Computed values

We ran r²SCAN on BeHgZnS3 [Imm2] and found that its wavenumber of the lowest-lying optical phonon at the Brillouin zone centre (negative if imaginary) is 33.17 1/cm, its mean electronic dielectric constant ε_∞ is 6.261 and its isotropically averaged refractive index n(λ → ∞) is 2.502. We ran r²SCAN on GaInSb2 [P-4m2] (+5.4% shear strain between [110] and [001]) and found that its wavenumber of the lowest-lying optical phonon at the Brillouin zone centre (negative if imaginary) is 37.87 1/cm. We ran r²SCAN+D3(BJ) on Al5N4 [R-3m] and found that its wavenumber of the lowest-lying optical phonon at the Brillouin zone centre (negative if imaginary) is 124.1 1/cm. We ran r²SCAN on Al4CO4 [Cmc21] and found that its wavenumber of the lowest-lying optical phonon at the Brillouin zone centre (negative if imaginary) is 158.5 1/cm, its mean electronic dielectric constant ε_∞ is 3.143 and its isotropically averaged refractive index n(λ → ∞) is 1.773. In the lab, Al4CO4 (orthorhombic) shows a refractive index of 1.985 (at 589 nm, least principal value). When Ga3Co2Ni [P4/mmm] is calculated with GGA-PBEsol, the wavenumber of the lowest-lying optical phonon at the Brillouin zone centre (negative if imaginary) is 113.4 1/cm. When ZnAgPd2 [Fm-3m] (at 16 GPa) is calculated with HSE, the wavenumber of the lowest-lying optical phonon at the Brillouin zone centre (negative if imaginary) is 176.1 1/cm. When Mg4SeTe3 [I-42m] (+1.6% biaxial strain in the (001) plane, other dimensions held) is calculated with GGA-PBEsol, the wavenumber of the lowest-lying optical phonon at the Brillouin zone centre (negative if imaginary) is 59.20 1/cm, the mean electronic dielectric constant ε_∞ is 5.439, the isotropically averaged refractive index n(λ → ∞) is 2.332 and the double refraction (n_e − n_o) is 0.000. We ran r²SCAN on Zn4CdO5 [R3m] (+1% biaxial strain in the (0001) plane) and found that its wavenumber of the lowest-lying optical phonon at the Brillouin zone centre (negative if imaginary) is 37.93 1/cm. When Sr4GeS5 [I4] (at 2 GPa) is calculated with GGA-PBEsol, the wavenumber of the lowest-lying optical phonon at the Brillouin zone centre (negative if imaginary) is 58.65 1/cm. When ZrRuAl2 [F-43m] is calculated with GGA-PBEsol, the wavenumber of the lowest-lying optical phonon at the Brillouin zone centre (negative if imaginary) is 160.3 1/cm. We ran GGA-PBEsol on Pt3RhCu2Al6 [I4mm] (-1% biaxial strain in the (001) plane) and found that its wavenumber of the lowest-lying optical phonon at the Brillouin zone centre (negative if imaginary) is 56.20 1/cm. We ran r²SCAN on WMoAgCs3O8 [P3m1] and found that its wavenumber of the lowest-lying optical phonon at the Brillouin zone centre (negative if imaginary) is 33.12 1/cm.